First-principles data

Compound	Space group	System	Theory	Remark	Result
Hf2MoFe	Fm-3m	-	MACE-MPA-0 (machine-learned potential)	-	longitudinal speed of sound in a polycrystal 4.776 km/s; transverse speed of sound in a polycrystal 2.579 km/s; elastic Debye temperature 333.1 K
AgSb2F12	P-1, triclinic	-	HSE12s	-	density of states within about 0.4 eV of the Fermi level 0.178 states/eV per atom
TaO	R-3m, rhombohedral	-	r²SCAN	without LO-TO splitting	highest zone-center phonon 346 cm-1
Mg2Hg4Se5Te	P3m1, trigonal	-	PBEsol	without LO-TO splitting	highest zone-center phonon 279 cm-1
La2Sn3SiSb2	Fmmm, orthorhombic	-	PBEsol	doubtful: the cell and its end members may not have kept one structure	energy of mixing from LaSn2Sb and LaSi2Sb in the P4/mmm structure 25.74 meV/atom
MgCN2	R-3m	-	r2SCAN+rVV10	-	volume 7.2 Å³/atom
AgCdInSe3	Cm, monoclinic	-	PBEsol	without LO-TO splitting	highest zone-center phonon 217 cm-1
PdAuAgCu	P4mm, tetragonal	-	r²SCAN	-	resistivity at 300 K 2.3 μΩ cm
ScZnNiIn	F-43m	-	LDA	-	lowest optical phonon at the zone centre (negative if imaginary) 115.6 cm⁻¹
Rh2NiGe	P4/mmm, tetragonal	-	PET-OMat-S (machine-learned potential)	-	shear modulus (Hill average) 74.63 GPa; Young's modulus (Hill average) 199.9 GPa; elastic constant C11 294.8 GPa; elastic constant C12 138.4 GPa; elastic constant C13 186.8 GPa; elastic constant C33 249.1 GPa
RhCuTe4	P2/m, monoclinic	uniaxially strained by +1.6% along [100], zero transverse strain	HSE06	-	calculated band gap 0.00 eV
L12 MnPt3	-	biaxial ε_∥ = +2%, (111) plane	MACE-MPA-0 (machine-learned potential)	-	energy relative to the unstrained cell 13.91 meV/atom; mean in-plane stress, positive in tension 6.872 GPa